Simulation summary

r2SCAN+rVV10 gives C8H9NO4S in P-1 a shear modulus G of 5.1 GPa, a tensile modulus of 13.4 GPa, a Poisson's ratio of 0.31, a D_calc of 1.60 g/cc, a bulk modulus under hydrostatic loading of 11.4 GPa and a universal anisotropy factor A_U of 6.8.
r2SCAN gives recoil-free γ-ray resonance absorption by iridium-193 in TlIr(SO4)2 in P-3, No. 147 an Ir isomer shift relative to Ir metal of -2.84 mm/s.
r2SCAN predicts that Y2AgBiO6 (yttrium silver bismuth oxide) in R3, No. 146 has a stiffness coefficient c15 of 2.5 GPa.
r2SCAN predicts that YRhZn intermetallic in Pnma, No. 62 has a plasma frequency of 3.89 eV, a root mean square (RMS) electron velocity on the Fermi surface of 4.68 ×10⁵ m/s, a ρλ of 16.6 ×10⁻¹⁶ Ω m², a plasma frequency along the direction where it is lowest of 2.95 eV, a Drude plasma energy (maximum over directions) of 4.55 eV and a resistivity–mean free path product along the best axis of 11.9 ×10⁻¹⁶ Ω m².
r2SCAN predicts that Ca8Zn2Ga intermetallic in Cm, No. 8 has a worst-axis resistivity scaling figure of merit ρ_0 × λ of 52.6 ×10⁻¹⁶ Ω m² and a spin polarisation of the current of -40 %.
r2SCAN+U predicts that KMgPuBr6 in P-31c has a net magnetization of 0.6 μB per atom.
r2SCAN predicts that LaY4Rh5 intermetallic in P4/mmm, No. 123 has a worst-axis resistivity scaling figure of merit ρ_0 × λ of 18.7 ×10⁻¹⁶ Ω m².
r2SCAN+rVV10 predicts that La2SiTe in P6_3/mmc, No. 194 has a Fermi-level DOS projected onto La 5d orbitals (per eV per La atom) of 0.068, a Fermi-level DOS projected onto La 4f orbitals (per eV per La atom) of 0.012, a Fermi-level DOS projected onto Si 3p orbitals (per eV per Si atom) of 0.084, a Fermi-level DOS projected onto Te 5s orbitals (per eV per Te atom) of 0.00 and a Fermi-level DOS projected onto Te 5p orbitals (per eV per Te atom) of 0.030.